Calculated properties

Compound	Space group	Method	Result
ZrTiGa₂	P4/mmm	r²SCAN	imaginary dielectric function ε2 (interband only) at 0.5 eV 55; imaginary dielectric function ε2 (interband only) at 0.75 eV 41; imaginary dielectric function ε2 (interband only) at 1 eV 30; imaginary dielectric function ε2 (interband only) at 1.25 eV 27; imaginary dielectric function ε2 (interband only) at 1.5 eV 22; imaginary dielectric function ε2 (interband only) at 2 eV 17
(NH₄)₂PO₂NH₂S	P1̄	r2SCAN+rVV10 shifted to the HSE06 gap	refractive index for 589 nm light polarised at an angle of 31° to the b-axis 1.65; 589 nm refractive index for polarization 50° off the c-axis 1.65; refractive index n at 42° from [100] (λ = 589 nm) 1.74
NaCrVCl₆	P3̄1c	r2SCAN+U	calculated direct gap Eg^dir 1.05 eV
KIn(CO₃)₂	R3̄	r²SCAN	nearest-neighbour C–O distance 1.29 Å; nearest-neighbour In–O distance 2.16 Å; nearest-neighbour K–O distance 2.71 Å
Ba₃Mn₃N₅	P1̄	r²SCAN	largest magnetic moment from the spin density integrated over an atomic sphere 3.23 μB
Co5MnO12	C2/m	r2SCAN+U+rVV10	number of 3d electrons per cobalt atom in filled states 6.9; band center ε_3d − E_VBM of occupied Co states -3.56 eV; number of 3d electrons per manganese atom in filled states 4.8; band center ε_3d − E_VBM of occupied Mn states -3.78 eV; number of 2p electrons per oxygen atom in filled states 4.8; band center ε_2p − E_VBM of occupied O states -3.01 eV
YAlSe₃	Cmc2₁	r2SCAN+rVV10	⟨q_Bader⟩(Y) 1.97 e; ⟨q_Bader⟩(Al) 2.22 e; ⟨q_Bader⟩(Se) -1.40 e
CsAg₃F₆	P1	r²SCAN	energy above the ground-state hull 40 meV atom⁻¹; cohesive energy per atom 3.09 eV/atom; density 5.58 g/cm3